{"compound": "tetragonal CrSrO₂", "space_group": "P4/mmm", "method": "PBE0", "largest atomic spin magnetic moment [μB]": 3.431}
{"compound": "tetragonal cesium tetrabromomanganate(II) (Cs₂MnBr₄)", "space_group": "I4/mmm", "method": "DFT (LDA)", "remark": "not the ground state", "net spin moment [μ_B/atom]": 0.71}